Bi<sub>3</sub>SbTe<sub>6</sub>, two-dimensional structure | HSE06 | calculated band gap: 1.30 eV
GaAl<sub>2</sub>Bi<sub>3</sub> in Imm2, lattice parameters set to GaAl<sub>2</sub>Sb<sub>3</sub> values | HSE06 | calculated band gap: 0.34 eV